{"formula": "an O vacancy near the interface of monoclinic ZrO2(001) on amorphous SiO2", "case": "0.8 Å into the monoclinic ZrO2 from interface 2, at a site bonded to 2 Zr, Fermi level at the VBM of monoclinic ZrO2, against O2 molecules", "xc": "HISS", "remark": "one site in one model; not checked against measurements", "formation energy for a defect charge of +2 [eV]": -2.67, "formation energy for a defect charge of +1 [eV]": 1.67, "formation energy for a defect charge of 0 [eV]": 6.70, "formation energy for a defect charge of -1 [eV]": 12.47, "formation energy for a defect charge of -2 [eV]": 18.89}
{"formula": "pristine Cu(110)", "case": "ordered monolayer of the phosphonic acid C18H39O3P (R-PO(OH)2 → RPO3H* + ½ H2, R = octadecyl)", "xc": "rev-vdW-DF2", "remark": "this kind of calculation missed its lab check", "surface coverage that minimizes the energy per molecule (out of 3.19, 3.72 and 4.46) [molecules/nm²]": 4.46}
{"formula": "NbB₂", "sg": "P6/mmm, no. 191", "case": "fluorine at an interstitial site (Fᵢ), 1 bar F₂ atmosphere, in the absence of compound formation", "xc": "RPBE on rescaled r2SCAN geometries", "remark": "not checked against measurements; the real crystal is probably full of vacancies, unlike this ideal one", "log10 of the fluorine solubility (atoms per host atom) at 100 °C": -56.4, "log10 of the fluorine solubility (atoms per host atom) at 400 °C": -33.3, "log10 of the fluorine solubility (atoms per host atom) at 800 °C": -22.5}
{"formula": "HfZrO4", "sg": "Pc", "case": "W on Hf's site next to a vacancy of Hf, polar orthorhombic phase, Hf and Zr in alternate (001) planes, charge -1, spin 1/2, about C1 symmetry, nucleus: O with 1 Hf at 2.12 Å, 1 Zr at 2.15 Å and 1 O at 2.23 Å, with the most spin", "xc": "HSE06", "remark": "this charge is never the stable one", "site-projected net spin of p character (PAW sphere) [electrons]": 0.678}